formula; symmetry; system; functional; result; observed
Mg2YNi2; I4/mmm; -; HSE06; lowest zone-centre optic mode frequency (negative when imaginary) 92.47 cm^-1; -
HgAl2; Fm-3m; -; r²SCAN; lowest zone-centre optic mode frequency (negative when imaginary) 204.7 cm^-1; -
La3FeBi; R3m; -2% biaxial strain in the (0001) plane; r²SCAN; lowest zone-centre optic mode frequency (negative when imaginary) 39.97 cm^-1; -
BaMnGa2Ge; P4/mmm; biaxial ε_∥ = +2.4%, (100) plane; PBEsol; lowest zone-centre optic mode frequency (negative when imaginary) 94.55 cm^-1; -
AlB3N4; P-4m2; under 3 GPa pressure; r²SCAN; "lowest zone-centre optic mode frequency (negative when imaginary) 295.8 cm^-1; κ_l,avg (300 K) 240.2 W/(m K); κ_L perpendicular to c at 300 K 281.1 W/(m K); lattice thermal conductivity parallel to c (300 K) 158.5 W/(m K); isotropic average of the lattice thermal conductivity tensor at 300 K in the absence of isotopic disorder 269.9 W/(m K)"; -
CsLiZrBr4Cl2; C2; -; PBEsol; "lowest zone-centre optic mode frequency (negative when imaginary) 23.81 cm^-1; average high-frequency dielectric constant 3.071; mean long-wavelength refractive index 1.753"; -
Ga2AlPTe3; Cm; -; PET-OMAD-S (machine-learned potential); lowest zone-centre optic mode frequency (negative when imaginary) 35.39 cm^-1; -
CdGeP2 chalcopyrite; -; (110) biaxial strain, ε_∥ = -3%, ε_⊥ = 0; r²SCAN; lowest zone-centre optic mode frequency (negative when imaginary) 57.79 cm^-1; -
InGeS3; P-31m; -; HSE06+D3(BJ); lowest zone-centre optic mode frequency (negative when imaginary) 54.94 cm^-1; -
wurtzite CdTe; P6_3mc; -; PBEsol; lowest zone-centre optic mode frequency (negative when imaginary) 26.73 cm^-1; -
BeCd3Te3S; Cm; -; r²SCAN; "lowest zone-centre optic mode frequency (negative when imaginary) 45.66 cm^-1; average high-frequency dielectric constant 7.111; mean long-wavelength refractive index 2.667"; -
NiCu4; I4/m; -; EAM (force field); lowest zone-centre optic mode frequency (negative when imaginary) 161.7 cm^-1; -
MgHgBeS3; Imm2; biaxial ε_∥ = -1.5%, (001) plane; r²SCAN; lowest zone-centre optic mode frequency (negative when imaginary) 30.81 cm^-1; -
CsOsF6; R-3; uniaxial strain ∥ [1-100]: +3%; PET-OMat-S (machine-learned potential); lowest zone-centre optic mode frequency (negative when imaginary) 39.21 cm^-1; -
Ga2O3; Ia-3; under 3 GPa pressure; PBEsol; "lowest zone-centre optic mode frequency (negative when imaginary) 141.5 cm^-1; average high-frequency dielectric constant 4.280; mean long-wavelength refractive index 2.069; birefringence Δn (n_e − n_o) 0.000"; "Ga2O3 (C2/m) at ambient pressure: electronic permittivity = 3.7 (from n squared); Ga2O3 (β, C2/m) at ambient pressure: refractive index = 1.95 (at 800 nm, approximate, anisotropy very small)"
Ca3NAs; P6_3/mmc; -; PBEsol; lowest zone-centre optic mode frequency (negative when imaginary) 31.94 cm^-1; -